Calculations on R-3m PtCoO2(01-12) on P63/mmc Sc2O2S(0001) with r²SCAN+rVV10 yield a shortest nearest-neighbour distance across the interface of 1.91 Å and an interfacial dipole shift of 0.855 eV.
With HSE06 + SOC, we obtain for Al0.625Ga0.375As0.125Sb0.875/In0.875Ga0.125As on In0.875Ga0.125As(110) a conduction band offset (In0.875Ga0.125As relative to Al0.625Ga0.375As0.125Sb0.875) of -1.30 eV, a valence band offset (Al0.625Ga0.375As0.125Sb0.875 relative to In0.875Ga0.125As) of 0.361 eV, a calculated band gap of Al0.625Ga0.375As0.125Sb0.875 of 1.28 eV and a calculated band gap of In0.875Ga0.125As of 0.340 eV.
Calculations on SrSiO3(10-1) on Al2TiO5(011) with r²SCAN+rVV10 yield an interface separation energy of 0.936 J m⁻², a shortest nearest-neighbour distance across the interface of 1.80 Å and an interfacial dipole shift of -0.380 eV.
Calculations on orthorhombic SrZrO3(010) with a Cu(100) overlayer with r²SCAN+rVV10 with HSE06 band edges (remark: this method failed a lab check: a barrier's change between two metals on one substrate) yield an electron injection barrier of 1.69 eV and a hole injection barrier of 3.62 eV.